AgAlTeS (space group No. 122), random alloy by r2SCAN+rVV10 → enthalpy of formation -0.61 eV/atom
CuGa(S1−xSex)2 (x = 0.75) (space group No. 122), random alloy by r2SCAN → enthalpy of formation -0.60 eV/atom
BaSr2FeO5 (space group No. 71) by r2SCAN → enthalpy of formation -2.55 eV/atom
CdTe1−xSx (x = 0.514) (space group No. 216), random alloy by r2SCAN+rVV10 → enthalpy of formation -0.63 eV/atom
Ni2O(PO4) (space group No. 141) by r2SCAN → enthalpy of formation -1.71 eV/atom
Y0.75Ca1.25Ru2O7 (space group Fd-3m), random alloy by r2SCAN → enthalpy of formation -2.18 eV/atom
Pd3Si0.25P0.75 (space group No. 62), random alloy by r2SCAN → enthalpy of formation -0.54 eV/atom
WxCr1−xTe2 (x = 0.75) (space group No. 194), random alloy by r2SCAN+rVV10 → enthalpy of formation -0.09 eV/atom
Ir1−xAgx (x = 0.254) (space group No. 225), random alloy by r2SCAN → enthalpy of formation 0.28 eV/atom
Sr4Ti4O11 (space group No. 38) by r2SCAN → enthalpy of formation -3.32 eV/atom
Ta2Cr2C3 (space group No. 12) by r2SCAN → enthalpy of formation -0.40 eV/atom
Ag2ZnIn2S5 (space group No. 8) by r2SCAN → enthalpy of formation -0.64 eV/atom
CaBi2O6 (space group P-31m) by r2SCAN → enthalpy of formation -1.48 eV/atom
ZnSnSbP (space group No. 122), random alloy by r2SCAN+rVV10 → enthalpy of formation -0.13 eV/atom
CsLiCN2 (space group No. 13) by r2SCAN → enthalpy of formation -0.61 eV/atom
Cd4Se3S (space group No. 31) by r2SCAN+rVV10 → enthalpy of formation -0.74 eV/atom
Ti4O5 (space group I4/m) by r2SCAN+U → enthalpy of formation -2.90 eV/atom
TaxSc1−xB2 (x = 0.75) (space group No. 191), random alloy by r2SCAN → enthalpy of formation -0.83 eV/atom
Zn2TeSe (space group No. 156) by r2SCAN+rVV10 → enthalpy of formation -0.65 eV/atom
Mn0.25Ga0.75Pd2 (space group Pnma), random alloy by r2SCAN → enthalpy of formation -0.58 eV/atom
NaZn2(SO3)2(OH)·H2O (space group No. 2) by r2SCAN+rVV10 → enthalpy of formation -1.45 eV/atom
Mn2SiO4 (space group Pnma) by r2SCAN+U → enthalpy of formation -2.53 eV/atom [experimental value: formation enthalpy = -1730.5 kJ/mol (298 K)]
NbIrS4 (space group No. 31) by r2SCAN+rVV10 → enthalpy of formation -0.91 eV/atom
Nb2.25Ti0.75Se4 (space group No. 176), random alloy by r2SCAN → enthalpy of formation -1.10 eV/atom
Ag3BiS3 (space group No. 14) by r2SCAN → enthalpy of formation -0.23 eV/atom
BaIrxRh1−xIn2 (x = 0.75) (space group No. 63), random alloy by r2SCAN → enthalpy of formation -0.53 eV/atom
SrHf0.25Zr0.75O3 (space group I4/mcm), random alloy by r2SCAN (remark: The cell didn't keep the structure that is given, since the atoms of one kind of site moved 0.36 Å together, so its values are those of a distorted form) → enthalpy of formation -3.60 eV/atom
La6CN2 (space group No. 12) by r2SCAN+rVV10 → enthalpy of formation -0.78 eV/atom
CaYNi2 (space group No. 160) by r2SCAN+rVV10 → enthalpy of formation -0.18 eV/atom
AgC2N3 (space group No. 152) by r2SCAN+rVV10 → enthalpy of formation 0.39 eV/atom
HgxTi1−xSe (x = 0.867) (space group No. 216), random alloy by r2SCAN+rVV10 → enthalpy of formation -0.32 eV/atom
Cu2NbSe4 (space group No. 111) by r2SCAN+rVV10 → enthalpy of formation -0.49 eV/atom